Calculated properties

formula  symmetry  theory  remark  result
yttrium magnesium phosphide Y₂MgP  R3̄m, rhombohedral  r²SCAN+rVV10  -  bulk resistivity times mean free path along the axis where the product is largest 48.4 ×10⁻¹⁶ Ω m²
Pb2OBrF  Cmme  r²SCAN shifted to the HSE06 gap  -  E_onset (direct absorption, α = 1/μm) 3.67 eV; calculated blueshift of the absorption onset from the bandgap 0.46 eV; E_onset (direct absorption, α = 10/μm) 4.47 eV; direct absorption coefficient at 589 nm 0.00 per μm; ideal solar cell efficiency for a 0.5 μm thick absorber with direct absorption only 0.6 %
rubidium neodymium bismuth sulfide Rb₂NdBiS₄  P2/m, monoclinic  hybrid DFT (HSE06)  4f levels left out  calculated minimum vertical gap between the valence and conduction bands 2.91 eV
potassium niobium oxide K₄Nb₂O₇  C2/m, monoclinic  DFT (r2SCAN)  -  average volume per atom 19 Å3/atom